With r2SCAN, we obtain for monoclinic VNb10CrAsTe15 (Pm) a largest local moment of 2.96 Bohr magnetons, a saturation magnetization of 0.04 T, a spin polarization ratio at the Fermi energy (absolute value) of 8 % and an energy gain of the FM state over the most stable alternative spin configuration of -21 meV per magnetic atom.
Calculations on tetragonal Ru2O5 (P42/mnm) with HSE06 yield a theoretical direct band gap of 1.57 eV.
Calculations on triclinic Bi5HgO17N4F3 (P1) with optB86b-vdW yield an enthalpy of formation of -1.00 eV atom⁻¹.
With HSE06, we obtain for monoclinic GaNaGe2Se6 (Cc) a theoretical direct band gap of 2.34 eV and a theoretical band gap including spin-orbit coupling of 2.28 eV.
With HSE06, we obtain for monoclinic Cu3PSe3S (Cm) an enthalpy of formation of -0.29 eV atom⁻¹.
Calculations on the (110) facet of tetragonal Ni3Si (I-4) with RPBE yield an Ead of H using RPBE of -0.25 eV, an adsorption energy of OH calculated with the RPBE functional of -0.18 eV and a RPBE ΔΔE_ads (H − OH) of -0.07 eV.
With HSE06, we obtain for Sc3CrO6 (R-3) a theoretical VBM–CBM gap of 5.01 eV.
With a fit to the RPA's screening (on r2SCAN's bands), we obtain for monoclinic Be4Zn3O7 (P21) a range-separation parameter μ of 1.47 Å⁻¹.
With r2SCAN+rVV10, we obtain for trigonal AlPdTe2 (P-3m1) a V/N of 27.4 Å³/atom.
With PBEsol, we obtain for orthorhombic V3C2 (Cmcm) a density of 6.17 g/cm3, a signed distance to the hull of all other phases (positive above) of 7 meV/atom and a density of states at the Fermi level of 0.47 per eV per atom.
Calculations on tetragonal Ti4Sb2O (I4/mmm) with r2SCAN yield a V/N of 17.3 Å³/atom.
Calculations on tetragonal In5LiSe8 (P-42m) with r2SCAN+rVV10 yield an incompressibility of 32 GPa.